Calculated properties

CaYZnAl [No. 99] by DFT (r2SCAN) -> m(Y) 0.07 Bohr magnetons
BaEuAl4O8 [No. 162] by DFT (r2SCAN) -> m(Eu) 6.78 Bohr magnetons
UCuGe [No. 187] by DFT (r2SCAN) -> m(U) 2.51 Bohr magnetons, m(Ge) -0.07 Bohr magnetons
Na4AgTeO6 [No. 15] by DFT (r2SCAN) -> m(Ag) 0.41 Bohr magnetons
CaCo5Zn7 [No. 44] by DFT (r2SCAN) -> m(Ca) -0.06 Bohr magnetons
MnNi2Rh [No. 123] by DFT (r2SCAN) -> m(Mn) 3.57 Bohr magnetons, m(Ni) 0.72 Bohr magnetons, m(Rh) 0.46 Bohr magnetons
AgPbPuCl6 [No. 102] by r²SCAN+rVV10 -> m(Pu) 4.71 Bohr magnetons
BiZnCrO5 [P21/c] by r²SCAN+U -> m(Cr) 0.80 Bohr magnetons
Mg30ZnCoO32 [No. 123] by r²SCAN+U -> m(Co) 2.61 Bohr magnetons
Pu(TeO3)2 [No. 14] by r²SCAN+U -> m(Pu) 3.56 Bohr magnetons
FeNi4Pt7 [No. 2] by DFT (r2SCAN) -> m(Fe) 3.40 Bohr magnetons
Sr3EuCl8 [I4/mmm] by r²SCAN+rVV10 -> m(Eu) 6.90 Bohr magnetons
MnPd6Sn [P4/mmm] by DFT (r2SCAN) -> m(Mn) 4.18 Bohr magnetons
ScZr2Si2 [No. 127] by DFT (r2SCAN) -> m(Sc) 0.18 Bohr magnetons, m(Zr) 0.12 Bohr magnetons
Nb3Fe8Sn [No. 156] by DFT (r2SCAN) -> m(Sn) -0.03 Bohr magnetons
Ni4IrCu3 [No. 13] by DFT (r2SCAN) -> m(Ir) 0.45 Bohr magnetons
Rb4Ce3PaS8 [No. 166] by r²SCAN+rVV10 -> m(Ce) 1.06 Bohr magnetons, m(Pa) 1.17 Bohr magnetons
NaV(AsO4)(CO3) [P21] by r²SCAN+U -> m(V) 0.78 Bohr magnetons
CuPdRh2O6 [No. 65] by DFT (r2SCAN) -> m(Cu) 0.64 Bohr magnetons, m(Pd) 0.11 Bohr magnetons, m(Rh) 0.34 Bohr magnetons
Mo2NiPd6 [Fmmm] by DFT (r2SCAN) -> m(Mo) 0.17 Bohr magnetons, m(Ni) 0.59 Bohr magnetons
Zr3Co2Ru [No. 123] by DFT (r2SCAN) -> m(Co) 1.51 Bohr magnetons
CoPt12Ga3 [P4/mmm] by DFT (r2SCAN) -> m(Co) 2.41 Bohr magnetons
Mg2CrV3S8 [No. 166] by DFT (r2SCAN) -> m(Cr) 2.82 Bohr magnetons, m(V) 1.76 Bohr magnetons
TiVAl2 [No. 139] by DFT (r2SCAN) -> m(Ti) -0.79 Bohr magnetons, m(V) 1.30 Bohr magnetons, m(Al) -0.04 Bohr magnetons
CuMnPtO6 [No. 163] by DFT (r2SCAN) -> m(Cu) 0.91 Bohr magnetons
ScNi2Pd [No. 123] by DFT (r2SCAN) -> m(Sc) -0.08 Bohr magnetons, m(Ni) 0.36 Bohr magnetons, m(Pd) 0.07 Bohr magnetons
CrHfTiO6 [No. 102] by r²SCAN+U -> m(Cr) 1.77 Bohr magnetons, m(Ti) 0.04 Bohr magnetons
inverse spinel Ni2FeS4 [No. 74] by DFT (r2SCAN) -> m(Fe) 1.42 Bohr magnetons
K2Ac2PaTe6 [No. 12] by r²SCAN+rVV10 -> m(Pa) 1.06 Bohr magnetons
LuPuSe2 [No. 166] by DFT (r2SCAN) -> m(Pu) 5.25 Bohr magnetons
Nb2(PO4)3 [No. 15] by DFT (r2SCAN) -> m(Nb) 0.25 Bohr magnetons
Sc4CBiSb [Cmcm] by DFT (r2SCAN) -> m(C) -0.05 Bohr magnetons